{"formula": "MnAu4", "sg": "I4/m", "xc": "DFT-r2SCAN", "formation energy [eV per atom]": -0.2}
{"formula": "Na₂BaHgSb₂", "sg": "Pmc2₁, #26", "xc": "r2SCAN+rVV10", "shear modulus [GPa]": 14, "Young's modulus [GPa]": 36}
{"formula": "Ta₂V₃Si(10-11)", "sg": "P6₃/mmc, #194", "xc": "DFT-PBEsol", "surface energy [J/m²]": 2.9}
{"formula": "Sb2Te2S", "sg": "Pnma", "xc": "r2SCAN+rVV10", "density [g/cm³]": 5.88, "energy above competing phases [meV/atom]": 47, "cohesive energy [eV/atom]": 2.86}